DFT results

Q: What does DFT (r2SCAN) give for ordered Ti0.5Zr0.5Zn (Fm-3m) (remark: doubtful: two programs disagree under PBEsol)?
A: The bulk resistivity at room temperature is 32 μΩ-cm.

Task: estimate the DFT (PBEsol) result for ScHfN2 (P63/mmc).
Answer: bulk resistivity at room temperature 16 μΩ-cm